First-principles data

[scalar-relativistic ωB97M-V] nitrogen–aluminum neutral-atom pair in isolation, lowest-energy state found, classical scattering from the repulsive branch, as a function of c.m. collision energy (remark: not checked against measurements): momentum-transfer cross section (at 100 eV) = 1.84 Å², momentum-transfer cross section (at 300 eV) = 0.921 Å², momentum-transfer cross section (at 1000 eV) = 0.391 Å², momentum-transfer cross section (at 3000 eV) = 0.146 Å²
[scalar-relativistic PBE0] silver–tantalum neutral-atom pair in isolation, lowest-energy state found, classical scattering from the repulsive branch, as a function of c.m. collision energy (remark: not checked against measurements): momentum-transfer cross section (at 100 eV) = 5.06 Å², momentum-transfer cross section (at 300 eV) = 3.34 Å², momentum-transfer cross section (at 1000 eV) = 1.97 Å², momentum-transfer cross section (at 3000 eV) = 1.12 Å²
[scalar-relativistic LDA] indium–lead neutral-atom pair in isolation, lowest-energy state found, classical scattering from the repulsive branch, as a function of c.m. collision energy (remark: not checked against measurements): momentum-transfer cross section (at 100 eV) = 5.82 Å², momentum-transfer cross section (at 300 eV) = 3.88 Å², momentum-transfer cross section (at 1000 eV) = 2.25 Å², momentum-transfer cross section (at 3000 eV) = 1.26 Å²
[scalar-relativistic Hartree-Fock] scandium–selenium neutral-atom pair in isolation, lowest-energy state found, classical scattering from the repulsive branch, as a function of c.m. collision energy (remark: not checked against measurements): momentum-transfer cross section (at 100 eV) = 4.10 Å², momentum-transfer cross section (at 300 eV) = 2.41 Å², momentum-transfer cross section (at 1000 eV) = 1.17 Å², momentum-transfer cross section (at 3000 eV) = 0.579 Å²
[scalar-relativistic MP2] an isolated pair of neutral Ti and Kr atoms, lowest electronic state found, classical scattering by the repulsive part of the potential, by centre-of-mass energy (remark: not checked against measurements): momentum-transfer cross section (at 100 eV) = 4.20 Å², momentum-transfer cross section (at 300 eV) = 2.49 Å², momentum-transfer cross section (at 1000 eV) = 1.24 Å²
[scalar-relativistic ωB97M-V] sulfur–cesium neutral-atom pair in isolation, lowest-energy state found, classical scattering from the repulsive branch, as a function of c.m. collision energy (remark: not checked against measurements): momentum-transfer cross section (at 100 eV) = 4.81 Å², momentum-transfer cross section (at 300 eV) = 2.83 Å², momentum-transfer cross section (at 1000 eV) = 1.38 Å², momentum-transfer cross section (at 3000 eV) = 0.657 Å²
[scalar-relativistic r2SCAN] hydrogen–carbon neutral-atom pair in isolation, lowest-energy state found, classical scattering from the repulsive branch, as a function of c.m. collision energy (remark: not checked against measurements): momentum-transfer cross section (at 100 eV) = 0.373 Å², momentum-transfer cross section (at 300 eV) = 0.128 Å², momentum-transfer cross section (at 1000 eV) = 0.0279 Å²
[scalar-relativistic PBE0] oxygen–gallium neutral-atom pair in isolation, lowest-energy state found, classical scattering from the repulsive branch, as a function of c.m. collision energy (remark: not checked against measurements): momentum-transfer cross section (at 100 eV) = 2.34 Å², momentum-transfer cross section (at 300 eV) = 1.34 Å², momentum-transfer cross section (at 1000 eV) = 0.635 Å², momentum-transfer cross section (at 3000 eV) = 0.287 Å²
[scalar-relativistic PBE0] potassium–silver neutral-atom pair in isolation, lowest-energy state found, classical scattering from the repulsive branch, as a function of c.m. collision energy (remark: not checked against measurements): momentum-transfer cross section (at 100 eV) = 4.08 Å², momentum-transfer cross section (at 300 eV) = 2.48 Å², momentum-transfer cross section (at 1000 eV) = 1.35 Å², momentum-transfer cross section (at 3000 eV) = 0.666 Å²
[scalar-relativistic ωB97M-V] zinc–tungsten neutral-atom pair in isolation, lowest-energy state found, classical scattering from the repulsive branch, as a function of c.m. collision energy (remark: not checked against measurements): momentum-transfer cross section (at 100 eV) = 4.40 Å², momentum-transfer cross section (at 300 eV) = 2.80 Å², momentum-transfer cross section (at 1000 eV) = 1.61 Å², momentum-transfer cross section (at 3000 eV) = 0.910 Å²
[scalar-relativistic PBE0] silver–antimony neutral-atom pair in isolation, lowest-energy state found, classical scattering from the repulsive branch, as a function of c.m. collision energy (remark: not checked against measurements): momentum-transfer cross section (at 100 eV) = 5.39 Å², momentum-transfer cross section (at 300 eV) = 3.54 Å², momentum-transfer cross section (at 1000 eV) = 1.98 Å², momentum-transfer cross section (at 3000 eV) = 1.08 Å²
[scalar-relativistic PBE0] cadmium–tantalum neutral-atom pair in isolation, lowest-energy state found, classical scattering from the repulsive branch, as a function of c.m. collision energy (remark: not checked against measurements): momentum-transfer cross section (at 100 eV) = 5.30 Å², momentum-transfer cross section (at 300 eV) = 3.42 Å², momentum-transfer cross section (at 1000 eV) = 2.00 Å², momentum-transfer cross section (at 3000 eV) = 1.13 Å²
[scalar-relativistic PBE0] iron–tungsten neutral-atom pair in isolation, lowest-energy state found, classical scattering from the repulsive branch, as a function of c.m. collision energy (remark: not checked against measurements): momentum-transfer cross section (at 100 eV) = 3.84 Å², momentum-transfer cross section (at 300 eV) = 2.57 Å², momentum-transfer cross section (at 1000 eV) = 1.53 Å², momentum-transfer cross section (at 3000 eV) = 0.853 Å²
[scalar-relativistic CCSD(T)] copper–bismuth neutral-atom pair in isolation, lowest-energy state found, classical scattering from the repulsive branch, as a function of c.m. collision energy (remark: not checked against measurements): momentum-transfer cross section (at 100 eV) = 4.74 Å², momentum-transfer cross section (at 300 eV) = 3.10 Å²
[scalar-relativistic ωB97M-V] titanium–molybdenum neutral-atom pair in isolation, lowest-energy state found, classical scattering from the repulsive branch, as a function of c.m. collision energy (remark: not checked against measurements): momentum-transfer cross section (at 100 eV) = 3.62 Å², momentum-transfer cross section (at 300 eV) = 2.36 Å², momentum-transfer cross section (at 1000 eV) = 1.33 Å², momentum-transfer cross section (at 3000 eV) = 0.666 Å²
[scalar-relativistic CCSD(T)] an isolated pair of neutral Sc and W atoms, lowest electronic state found, classical scattering by the repulsive part of the potential, by centre-of-mass energy (remark: not checked against measurements; less sure, as one determinant describes the pair poorly): momentum-transfer cross section (at 100 eV) = 4.06 Å², momentum-transfer cross section (at 300 eV) = 2.61 Å², momentum-transfer cross section (at 1000 eV) = 1.47 Å², momentum-transfer cross section (at 3000 eV) = 0.779 Å²